Simulation summary

ordered ZrCoGa<sub>1.5</sub>Al<sub>3.5</sub> in Cmm2, (0 0 1) facet | r²SCAN | hydrogen adsorption energy calculated with the r²SCAN functional: -0.09 eV | nitrogen adsorption energy calculated with the r²SCAN functional: -1.80 eV | E<sub>ads</sub>(H) − E<sub>ads</sub>(N) (r2SCAN): 1.71 eV